DFT results

With r²SCAN+rVV10, we obtain for H2O2 adsorbed at the bare (110) facet of In0.5Ga0.5As (undissociated, 0.69 molecules/nm²) (remark: the alloy is an ordered stand-in; at best metastable, as a reacted form is lower in r2SCAN+rVV10) a shortest bond from adsorbate O to surface Ga of 2.15 Å, a largest change in O-H bond length on adsorption of 0.025 Å and a largest change in O-O bond length on adsorption of -0.003 Å.